First-principles data

Compound; Case; Theory; Calculated smallest direct gap [eV]
CsCl; (110)-cut slab, around 14 angstroms thick, outermost chlorine swapped out for bromine; DFT (PBEsol); 4.110